Simulation summary

Hf2Al3 in P4/m by r²SCAN -> ρλ along the worst axis 17.8 ×10⁻¹⁶ Ω m²
CuMgY$_2$ in P4/mmm, tetragonal by r²SCAN (remark: metallic, and in good metals electrons carry most of the heat) -> B/G 1.87, longitudinal sound velocity 4.50 km s⁻¹, transverse acoustic velocity 2.51 km s⁻¹, average elastic wave velocity v$_m$ 2.80 km s⁻¹, Debye temperature θ$_D$ 287 K, minimum lattice thermal conductivity κ$_{min}$ 0.63 W m⁻¹ K⁻¹
CoPtSc$_2$ in P4/mmm, tetragonal by r²SCAN -> calculated band gap with SOC 0.00 eV
K6Be4O(CO3)6 in R-3 by r²SCAN -> slope of E$_g$ versus pressure 128 meV/GPa, calculated derivative of the band gap with respect to ln V -3.99 eV, calculated V(∂E$_g$^dir/∂V) -3.81 eV, bulk modulus of elasticity 31.3 GPa
AuBaZn$_{11}$ in C2/m, monoclinic by r²SCAN -> ρλ along the worst axis 20.8 ×10⁻¹⁶ Ω m²
As$_2$BiPd$_8$ in P$\bar{1}$, triclinic by r²SCAN -> DOS(E$_F$) (with SOC) 0.32 per eV per atom
AlO$_6$ScV$_2$ in P1, triclinic by r2SCAN+U -> B/G 2.27, longitudinal sound velocity 8.86 km s⁻¹, transverse acoustic velocity 4.67 km s⁻¹, average elastic wave velocity v$_m$ 5.22 km s⁻¹, Debye temperature θ$_D$ 718 K, minimum lattice thermal conductivity κ$_{min}$ 2.2 W m⁻¹ K⁻¹
Ag$_2$AlCu in P4mm, tetragonal by r²SCAN -> color coordinate L* 85, CIELAB a* 2, colour coordinate b* 1, CIE 1976 a,b chroma 2
Cs2TeI6 in Fm-3m by r2SCAN+rVV10 shifted to the HSE06 gap -> direct absorption coefficient at 589 nm 0.00 per μm, limiting efficiency of a 0.5-micrometre-thick solar cell based on the direct absorption spectrum 15.9 %
Al$_2$CrS$_4$ in I$\bar{4}$, tetragonal by r²SCAN -> separation of the two highest valence bands in the VBM spin channel 0.00 eV
Ra3Yb4O9 in R32 by r2SCAN shifted to the HSE06 gap -> absorption threshold for vertical transitions at α = 1 μm⁻¹ 4.26 eV, calculated onset–gap separation (E$_{onset}$ − E$_{gap}$) 0.01 eV, absorption threshold for vertical transitions at α = 10 μm⁻¹ 4.31 eV, direct absorption coefficient at 589 nm 0.00 per μm, limiting efficiency of a 0.5-micrometre-thick solar cell based on the direct absorption spectrum 0.0 %
Ag$_2$Au$_3$Zn$_4$ in C2/m, monoclinic by r²SCAN -> unscreened plasma frequency 8.31 eV, v$_F$,rms 13.0 ×10⁵ m/s, ρ·λ 9.59 ×10⁻¹⁶ Ω m², ω$_p$,min 7.41 eV, maximum plasma frequency 8.74 eV, resistivity × MFP along the best axis 8.83 ×10⁻¹⁶ Ω m²
Ag$_2$Al$_7$Ca$_2$Y in R$\bar{3}$m, rhombohedral by r²SCAN -> atomic volume 19.9 Å3/atom
B$_4$Ba$_5$F$_2$O$_{10}$ in C2/c, monoclinic by HSE -> calculated smallest valence-to-conduction band separation at the same k-point 6.36 eV, calculated band gap with SOC 6.34 eV
Mn$_3$O$_8$Sn in P2, monoclinic by r2SCAN+U -> Curie-Weiss temperature θ$_{CW}$ 10 K
Sr2FeSbO6 in P-1 by r2SCAN+U -> formation energy -2.46 eV per atom